Computed values

DFT-PBEsol gives Zr grain-boundary diffusion in fcc Rh along the Σ5 (310)[001] symmetric tilt boundary (remark: the same calculation in r2SCAN missed its lab check; may depend on the cell's width) an excess energy of the Zr_Rh–V_Rh defect complex over the most favorable Zr state there of 1.32 eV.